According to HSE06 on r²SCAN geometries, an O atom (neighbours Zn at 1.89 Å (which has 4 O), Zn at 1.99 Å (4 O), Zn at 2.01 Å (4 O), In at 2.21 Å (5 O); 3.47 Å from the defect) at an O vacancy holding one H (charge 0; as H on metal; the missing O was bonded to 3 In; nearest metals In at 1.8 Å, In at 2.0 Å, In at 2.2 Å, Zn at 3.1 Å and Zn at 3.3 Å) in amorphous InGaZnO4 of low density (4.75 g/cm³) (remark: not checked against measurements; a learned potential made the glass; it may ionize in a larger cell; this form is never the stable one in HSE06) has a ¹⁷O a_iso of -36.3 MHz, a smallest-magnitude principal value of the ¹⁷O hyperfine tensor of -29.7 MHz, a ¹⁷O hyperfine tensor eigenvalue of second-largest magnitude of -29.7 MHz and a principal ¹⁷O HFCC (largest in magnitude) of -49.3 MHz.
According to r²SCAN, an O atom (neighbours Ga at 1.85 Å (which has 3 O), Zn at 2.02 Å (6 O), Zn at 2.17 Å (4 O), In at 2.25 Å (5 O); 2.42 Å from the defect) at an O vacancy with one H 2.8 Å away (charge 0; as H on metal; the missing O was bonded to 2 In, 1 Ga and 1 Zn; the metals nearest to the vacant site are In at 1.2 Å, Zn at 1.9 Å, Ga at 2.5 Å, In at 3.2 Å and Zn at 3.4 Å) in In-Ga-Zn oxide (amorphous, 1:3:6 metal atomic ratio) (remark: not checked against measurements; a learned potential made the glass; it may ionize in a larger cell; this form is never the stable one in HSE06) has a ¹⁷O a_iso of -46.6 MHz, a smallest-magnitude principal value of the ¹⁷O hyperfine tensor of -39.6 MHz, a ¹⁷O hyperfine tensor eigenvalue of second-largest magnitude of -39.7 MHz and a principal ¹⁷O HFCC (largest in magnitude) of -60.6 MHz.
At the HSE06 on r²SCAN geometries level, an O atom (neighbours Zn at 1.93 Å (which has 3 O), In at 2.07 Å (4 O), In at 2.14 Å (6 O); 2.59 Å from the defect) at an O vacancy with one H 2.0 Å away (charge 0; as H on metal; the missing O was bonded to 1 In, 1 Ga and 1 Zn; the metals nearest to the vacant site are Ga at 1.7 Å, In at 2.3 Å, Zn at 2.6 Å, Zn at 2.9 Å and Ga at 3.4 Å) in amorphous In-Ga-Zn oxide (In:Ga:Zn = 2:1:1) (remark: not checked against measurements; a learned potential made the glass; this form is never the stable one in HSE06) shows a ¹⁷O a_iso of -18.6 MHz, a smallest-magnitude principal value of the ¹⁷O hyperfine tensor of -6.6 MHz, a ¹⁷O hyperfine tensor eigenvalue of second-largest magnitude of -7.5 MHz and a principal ¹⁷O HFCC (largest in magnitude) of -41.8 MHz.